We ran DFT-HSE06 on a (11-20)-oriented trigonal CMg2NTi4 surface (space group P-3m1, no. 164) (slab thickness = 6.1 Å) (remark: doubtful: it includes the strain energy of another functional's geometry) and found that its surface energy is 2.1 J/m2.